According to GGA-PBEsol, PuSi<sub>2</sub> (space group P6/mmm) has an electrical resistivity at 300 K of 49 μΩ cm.